Calculated properties

Within HSE06 on r2SCAN geometries, a Ga atom (bonded to 4 O; 3.90 Å from the defect) at an O vacancy (charge 0; the missing O was bonded to 3 Ga; nearest metals Ga at 1.3 Å, Ga at 1.4 Å, Ga at 3.0 Å, Ga at 3.2 Å and Ga at 3.5 Å) in amorphous Ga-Zn oxide (Ga:Zn = 5:1) (remark: such values missed their lab check; a learned potential made the glass; includes a lasting rearrangement of the glass) is found to have a nuclear quadrupole coupling constant C_Q of ⁷¹Ga of -12.1 MHz.
Within optB88-vdW//rev-vdW-DF2, the reaction AlH(CH3)2* → Al(CH3)2* + H* on Al-terminated Al3Ti(110) precovered with 8.6 CH3 per nm² (simulation cell of 1.4 nm² in the surface plane) (remark: this method puts whole depositions too far uphill; an adsorbed state may be short-lived; the layer rearranges into a lower form than its reference; the surface itself rearranges; the layer has a lower arrangement that the search missed; the layer is metastable) is found to have a surface reaction energy ΔE, each adsorbate in its own cell of 1.95 eV.
Within HSE06, V_O with added N near the a-Al2O3/a-InGaZn4O7 interface (within non-crystalline InGaZn4O7, 2.2 Å from interface no. 1) (remark: one site in one model; shallow levels aren't counted; the defect moves or rebonds away from this site; includes a wider rearrangement of the stack; a more oxidized form may be more stable) is found to have a stable charge state at the a-InGaZn4O7 VBM of 5 e.
Within r2SCAN+rVV10 on r2SCAN geometries, one impact of a neutral 25 eV He atom on β-phase Si3N4(0001), clean and reconstructed (at normal incidence, lateral offsets 1.78 Å from N (0.8 Å down from the top) and 0.46 Å from Si (1.9 Å down from the top), surface at 0 K, at F_max on the projectile) (remark: not checked against measurements; the pseudopotentials make the closest collision's repulsion too low; one trajectory, not a mean) is found to have a potential energy referenced to the undisturbed surface and a distant projectile of 16.30 eV.
Within r2SCAN, an In atom (bonded to 5 O; 2.69 Å from the defect) at interstitial H (charge +1; as a hydroxyl; nearest metals In at 2.5 Å, In at 2.6 Å, In at 2.7 Å, In at 2.8 Å and Zn at 2.9 Å) in amorphous In-Zn oxide (In:Zn = 5:1) (remark: such values missed their lab check, which had only other elements; a learned potential made the glass) is found to have a nuclear quadrupole interaction constant C_Q(¹¹⁵In) of -275 MHz and an asymmetry ηQ of the quadrupole coupling tensor of 0.67.
Within PBEsol, the band of the antisymmetric N-C stretch of CH3 bonded to N (mixed with the rock of CH3 bonded to N; one mode per cell) at the reacting site before the step NMe2* → MeN=CH2* + H* (earlier: NMe2 is adsorbed alone) on clean Mo(110) (lateral cell size 1.1 nm²) (remark: not checked against measurements) is found to have an infrared band strength per cell for out-of-plane polarisation of 0.0 km/mol.
F on O's site next to Ge on Zr's site in monoclinic ZrO2 (P21/c) (charge 0, spin 1/2, on the O site with 3 Zr at a mean 2.09 Å, about C1 symmetry, nucleus: O with 3 Zr at 2.11 to 2.19 Å, 2.43 Å from the atom with the most spin) was studied in HSE06 (remark: this charge is never the stable one), where its integrated p spin density inside the atomic PAW sphere equals 0.037 electrons.
Within LAK ΔSCF on r2SCAN geometries, an N atom (bonded to 4 Ti at 2.08 to 2.17 Å and 1 Al at 2.09 Å; bonded to the added Al; in the electrode's outer plane) at Al on Ti's site (0.3 Å outside the electrode's outer plane) in a stack of TiN(001)/a-Ta2O5/TiN(001) (+5.2 O/nm²) (remark: atoms' shifts narrowly missed their lab check; one small model of the interface) is found to have a N 1s binding energy shift with respect to the same atom without the defect of -0.16 eV.
Within HSE06 on r2SCAN geometries, an O atom (bonded to 3 In at 2.07 to 2.24 Å) in amorphous In-Ga oxide (In:Ga = 2:1) (defect-free, quenched sample 8) (remark: such values missed their lab check; a learned potential made the glass) is found to have a ¹⁷O QCC (C_Q) of -4.18 MHz.
C on O's site in MgO (Fm-3m) (net spin 1 μB at charge -1 and 0 μB at charge -2) was studied in HSE06 (remark: the carrier changes its orbital on the way; such barriers missed their lab check, and real ones can be far lower), where its classical thermal barrier for electron capture from the 1D configuration-coordinate model, starting charge state -1 equals 0.06 eV and its Marcus barrier for conduction-band electron capture by the -1 charge state equals 0.06 eV.
Within r2SCAN, substitutional Hf on the Ti site (Hf_Ti) in Ti2AlC (P63/mmc, no. 194) (remark: not checked against measurements) is found to have a Hf impurity formation energy, referenced to bulk Hf and bulk Ti of 0.28 eV.
a single Y adatom on bare InP(110) was studied in HSE06//r2SCAN+rVV10 (remark: the same calculation in r2SCAN+rVV10 missed its lab check on barriers; the adatom is metastable, as it's lower once it enters or rearranges the surface; it may sink or react before it hops; it lies within the top layers, so is no ordinary adatom), where its activation energy for adatom hopping along the easiest direction equals 0.839 eV and its surface migration energy by the hopping mechanism, second easiest direction equals 1.468 eV.